{"formula": "Si, doped with 10^20.1 cm⁻³ Ga and 10^20 cm⁻³ Sn, grown at 1200 °C with 10^−3 bar of hydrogen", "xc": "HSE (25% exact exchange in Si, 33% in Ge) defect energies with mass action", "log10 of the holes per cm³": 20.10}
{"formula": "YRu2Si2", "sg": "I4/mmm, No. 139", "xc": "r2SCAN", "volume [Å³/atom]": 17}
{"formula": "monoclinic Li3InCl6", "xc": "HSE06", "calculated least direct gap [eV]": 4.92}
{"formula": "Li2Ca3S4", "sg": "R-3m, No. 166", "xc": "r2SCAN", "volume [Å³/atom]": 21}